DFT results

formula  space group  theory  calculated band gap [eV]
AgHgF<sub>5</sub>  Immm  HSE06  0.00